DFT results

According to DFT-PBE, PdSi (Pmmn) (on the lattice of NiSi) has a nearest-neighbor distance averaged over all atoms of 2.308 Å and a mean bond length between the Pd site and its 10 nearest neighbours of 2.510 Å.
At the PBE+D3(BJ) level, Ti2P2As3Br3 (Cm) (on the lattice of Ti2P2As3I3) shows a nearest-neighbor distance averaged over all atoms of 2.396 Å and a mean radius of the first coordination shell around the bromine site of 2.889 Å.
According to DFT-PBE, MnV3 (Cmmm) (+2.4% uniaxial strain along [001], other dimensions held) has a nearest-neighbor distance averaged over all atoms of 2.484 Å, a shortest Mn nearest-neighbour distance of 2.453 Å and a d_max from Mn to its first coordination shell of 2.926 Å.
At the DFT-PBEsol level, smithsonite (ZnCO3) (R-3c) (+2.25% biaxial strain in the (0001) plane, other dimensions held) shows a nearest-neighbor distance averaged over all atoms of 1.469 Å, a shortest Zn nearest-neighbour distance of 2.148 Å and a d_max from Zn to its first coordination shell of 2.148 Å.
According to DFT-PBEsol, MgZn5O6 (P3m1) (+3% uniaxial strain along [1-100], other dimensions held) has a nearest-neighbor distance averaged over all atoms of 1.994 Å, a shortest O nearest-neighbour distance of 1.983 Å and a d_max from O to its first coordination shell of 2.004 Å.
According to DFT-PBEsol, BaSrPb2O6 (Imm2) (+4.5% shear strain between [100] and [010]) has a nearest-neighbor distance averaged over all atoms of 2.250 Å, a shortest O nearest-neighbour distance of 2.163 Å and a d_max from O to its first coordination shell of 2.194 Å.
At the DFT-r2SCAN level, Pb2HfSr3O9 (Cmmm) (on the lattice of Sr3HfTi2O9) shows a nearest-neighbor distance averaged over all atoms of 2.131 Å and a mean bond length between the Pb site and its 6 nearest neighbours of 2.005 Å.
At the DFT-PBEsol level, InAlN2 (P3m1) (+1% biaxial strain in the (0001) plane, other dimensions held) shows a nearest-neighbor distance averaged over all atoms of 1.964 Å, a shortest Al nearest-neighbour distance of 1.874 Å and a d_max from Al to its first coordination shell of 2.003 Å.
According to DFT-PBEsol, Al2Ga4P5Sb (Pm) (on the lattice of Ga4Al2As5Sb) has a nearest-neighbor distance averaged over all atoms of 2.447 Å and a mean bond length between the P site and its 4 nearest neighbours of 2.460 Å.
At the DFT-PBE level, NiCo2PdO4 (P2/m) (-2.25% biaxial strain in the (100) plane, other dimensions held) shows a nearest-neighbor distance averaged over all atoms of 1.854 Å, a shortest O nearest-neighbour distance of 1.825 Å and a d_max from O to its first coordination shell of 1.932 Å.
At the DFT-PBEsol level, TiAlSnLaO6 (F-43m) (-3.6% uniaxial strain along [001], other dimensions held) shows a nearest-neighbor distance averaged over all atoms of 2.026 Å, a shortest Sn nearest-neighbour distance of 2.667 Å and a d_max from Sn to its first coordination shell of 2.715 Å.
At the DFT-PBEsol level, W2ZnCdO8 (P2) (+4.5% shear strain between [001] and [010]) shows a nearest-neighbor distance averaged over all atoms of 1.892 Å, a shortest O nearest-neighbour distance of 1.798 Å and a d_max from O to its first coordination shell of 2.425 Å.
At the DFT-PBE level, Al7CCl12 (R-3) (on the lattice of Ga7CCl12) shows a nearest-neighbor distance averaged over all atoms of 2.338 Å and a mean bond length between the Al site and its 6 nearest neighbours of 2.507 Å.
At the r2SCAN+D3(BJ) level, TaYSe4 (P-6m2) (on the lattice of InTaSe4) shows a nearest-neighbor distance averaged over all atoms of 2.710 Å and a mean bond length between the Y site and its 6 nearest neighbours of 2.804 Å.
According to DFT-PBE, GeSi8C3 (Cm) (+2% uniaxial strain along [001], other dimensions held) has a nearest-neighbor distance averaged over all atoms of 1.969 Å, a shortest C nearest-neighbour distance of 1.619 Å and a d_max from C to its first coordination shell of 2.018 Å.
At the DFT-PBE level, a sheet of FeBr2 shows a nearest-neighbor distance averaged over all atoms of 2.623 Å, a thickness d from the bottommost to the topmost atom of 2.992 Å, a lattice constant a of 3.732 Å and a mean bond length between the Fe site and its 4 nearest neighbours of 2.623 Å.